DFT results

r2SCAN meta-GGA run on amorphous InGaZnO4 with a low mass density of 5.53 g cm⁻³, O atom (bonded to 1 In, 1 Ga and 1 Zn; 3.53 Å from the defect) at an O vacancy (charge +2; the missing O was bonded to 2 In, 1 Ga and 1 Zn; nearest metals Zn at 2.2 Å, In at 2.5 Å, In at 2.6 Å, Ga at 3.0 Å and Ga at 3.3 Å) (remark: not checked against measurements; a learned potential made the glass; includes a lasting rearrangement of the glass; without the cell's charged background, about 0.2 eV higher per unit of positive charge; with the core hole its sign may differ) finished: initial-state contribution to the O 1s binding energy shift from the average over O atoms in the defect-free film = 0.45 eV, O 1s binding energy shift in the initial-state approximation, relative to the same atom without the defect = 0.20 eV